DFT results

saddle point for the gas-phase ZnH(C2H5) + SiH4 → ZnH2 + SiH3CH2CH3 ligand-exchange reaction, singlet path by ωB97X-D3(BJ) → length of the breaking Zn–C bond 2.13 Å, Zn–C Mayer BO (bond being broken) 0.50, length of the breaking Si–H bond 1.66 Å, Si–H Mayer BO (bond being broken) 0.54, Zn-H distance (forming bond) 1.77 Å, Mayer bond order between the bond-forming Zn and H atoms 0.38